crystal  symmetry  system  functional  result
monoclinic NbWTi₂O₈  Cm, #8  (001) plane strained biaxially by +0.5%  WC  density of states within about 0.4 eV of the Fermi level 0.216 states/eV per atom
cubic AgInCr₄Se₈  F4̄3m, #216  (111) plane strained biaxially by -2.25%  DFT-PBE  density of states within about 0.4 eV of the Fermi level 0.109 states/eV per atom; spin polarisation near the Fermi level 43.56 %; largest spin moment on one atom 3.027 μB
Hf2ZrNbSe8  P-3m1  -  rev-vdW-DF2  density of states within about 0.4 eV of the Fermi level 0.273 states/eV per atom
monoclinic WTi₂SnS₈  C2/m, #12  under uniaxial strain of -1% in the [001] direction  MS2  density of states within about 0.4 eV of the Fermi level 0.364 states/eV per atom